First-principles data

[r²SCAN] tetragonal intermetallic Nb2VAu (space group P4/mmm): calculated VBM–CBM gap = 0.00 eV
[r²SCAN] Sc6Rh2Zn (space group Immm): average Bader volume per Sc atom = 15.0 Å³, average Bader volume per Rh atom = 30.2 Å³, average Bader volume per Zn atom = 33.3 Å³